We ran r²SCAN+rVV10 with HSE06 band edges on PdS2 on HfSe2 (remark: this method failed a lab check: barrier for holes) and found that its E$_v$(HfSe$_2$) - E$_v$(PdS$_2$) is 0.341 eV.
We ran r²SCAN+rVV10 on Fm-3m KF(100) on P-1 HfZrO4(001) [baddeleyite (001)] and found that its work of separation per unit area is 0.993 J m-2, its shortest nearest-neighbor distance across the interface is 2.16 angstrom and its interface dipole potential step ΔV is -2.89 eV.
We ran r2SCAN meta-GGA on C3 Ge2 N1 Ta4 Ti2 [R$\bar{3}$m, no. 166] and found that its atomic volume is 12.7 Å3/atom.
We ran r²SCAN+rVV10 with HSE06 band edges on a film of Lu$_2$O$_3$ (110) on Cu$_3$NbSe$_4$ (110) and found that its E$_v$(Lu$_2$O$_3$) - E$_v$(Cu$_3$NbSe$_4$) is -1.68 eV and its E$_c$(Lu$_2$O$_3$) - E$_c$(Cu$_3$NbSe$_4$) is 1.88 eV.
When the KZnF$_3$ (110)/rhombohedral BaTiO$_3$ (11$\bar{2}$0) interface is calculated with r²SCAN+rVV10, the work of separation per unit area is 2.21 J m-2, the shortest nearest-neighbor distance across the interface is 1.95 angstrom and the interface dipole potential step ΔV is 0.626 eV.
As measured, Os on Si has a Schottky barrier for electrons of 0.7 eV (300 K, n-type). When Os (10$\bar{1}$0)/Si (100) is calculated with r²SCAN+rVV10 with HSE06 band edges (remark: this method failed a lab check: a barrier's change between two metals on one substrate), the n-SBH is 0.561 eV and the p-SBH is 0.555 eV.
We ran r²SCAN+rVV10 on the hexagonal BN (0001)/GeSe (100) interface and found that its work of separation per unit area is 0.340 J m-2, its shortest nearest-neighbor distance across the interface is 3.44 angstrom and its interface dipole potential step ΔV is -0.272 eV.
When P63/mmc PtSn(10-10) on Fm-3m LiF(100) is calculated with r²SCAN+rVV10 with HSE06 band edges (remark: this method failed a lab check: a barrier's change between two metals on one substrate), the n-SBH is 5.95 eV and the p-SBH is 5.90 eV.
When Zr$_5$Si$_3$ on a ZnS (001) substrate is calculated with r²SCAN with HSE06 band edges (remark: this method failed a lab check: a barrier's change between two contacts on one III–V crystal; this method failed a lab check: a barrier's change between two nitrides or other such compounds on Si or Ge), the n-SBH is 1.19 eV and the p-SBH is 2.17 eV.
When the BeO (0001)B/ilmenite-type CaSnO$_3$ (0001) interface, fit 2 is calculated with r²SCAN+rVV10, the work of separation per unit area is 1.93 J m-2, the shortest nearest-neighbor distance across the interface is 1.58 angstrom and the interface dipole potential step ΔV is 1.92 eV.
We ran r2SCAN meta-GGA on Ge1 O4 Th3 [R$\bar{3}$m, no. 166] and found that its calculated VBM–CBM gap is 0.43 eV.
We ran r²SCAN+rVV10 with HSE06 band edges on a film of hexagonal MoTe$_2$ (0001) on Sb$_2$TeSe$_2$ (0001) and found that its E$_v$(MoTe$_2$) - E$_v$(Sb$_2$TeSe$_2$) is -0.116 eV and its E$_c$(MoTe$_2$) - E$_c$(Sb$_2$TeSe$_2$) is 0.589 eV.
We ran a dielectric-dependent hybrid + spin-orbit coupling on the NaTa$_x$Sb$_{1-x}$O$_3$ (x = 0.25)/PbTiO$_3$ heterojunction on a (001) SrTiO$_3$ substrate and found that its E$_v$(NaTa$_{0.25}$Sb$_{0.75}$O$_3$) - E$_v$(PbTiO$_3$) is -1.88 eV, its calculated band gap E$_g$ of NaTa$_{0.25}$Sb$_{0.75}$O$_3$ is 4.32 eV and its calculated band gap E$_g$ of PbTiO$_3$ is 2.41 eV.
We ran r²SCAN+rVV10 on the Nb$_3$Pt (110)/cubic ZnS (110) interface (remark: this method failed a lab check: work of separation) and found that its work of separation per unit area is 2.26 J m-2.
Experimentally, MoB (Cmcm) has a band gap of 0 eV (β, metallic, no gap). We ran r2SCAN meta-GGA on β-MoB [Cmcm, no. 63] and found that its calculated VBM–CBM gap is 0.00 eV.
We ran r²SCAN+rVV10 on the Zr$_2$InN (0001)/CdF$_2$ (111) interface and found that its shortest nearest-neighbor distance across the interface is 2.21 angstrom and its interface dipole potential step ΔV is -0.104 eV.